Calculated properties

According to r2SCAN+rVV10, As7CGeIn7S32 [P1] has a G of 13 GPa and a Young modulus of 33 GPa. At the r2SCAN meta-GGA level, CsLaRu4As4 [P4mm] shows a G of 19 GPa and a Young modulus of 51 GPa. At the r2SCAN+rVV10 level, NaBiSe2 [Fd-3m] shows a G of 26 GPa and a Young modulus of 65 GPa. According to r2SCAN meta-GGA, As16Cd7Mo [I222] has a G of 17 GPa and a Young modulus of 46 GPa. According to r2SCAN meta-GGA, C19Sc12V8 [R3m] has a G of 128 GPa and a Young modulus of 311 GPa. At the r2SCAN meta-GGA level, Mn11Fe2Co25 [P-1] shows a G of 95 GPa and a Young modulus of 240 GPa. At the r2SCAN meta-GGA level, PaNi5 [F-43m] shows a G of 76 GPa and a Young modulus of 202 GPa. According to r2SCAN meta-GGA, FeCo7Cu2Te2 [P3m1] has a G of 27 GPa and a Young modulus of 70 GPa. At the r2SCAN meta-GGA level, CrSiTb [P4/nmm] shows a G of 55 GPa and a Young modulus of 136 GPa. According to r2SCAN meta-GGA, LiMo3B8 [C2/m] has a G of 188 GPa and a Young modulus of 458 GPa. According to r2SCAN meta-GGA, L12 YPt3 [Pm-3m] has a G of 76 GPa and a Young modulus of 201 GPa. At the r2SCAN meta-GGA level, B4Pt9Re3 [P-62m] shows a G of 43 GPa and a Young modulus of 122 GPa. According to r2SCAN+rVV10, Cs2PbSnTe4 [P-1] has a G of 4 GPa and a Young modulus of 12 GPa. At the r2SCAN meta-GGA level, Si3TcY [I4mm] shows a G of 35 GPa and a Young modulus of 96 GPa. According to r2SCAN meta-GGA, Pd6InBi11 [Cm] has a G of 18 GPa and a Young modulus of 48 GPa. According to r2SCAN meta-GGA, Al2C5Hf7 [R-3m] has a G of 138 GPa and a Young modulus of 326 GPa.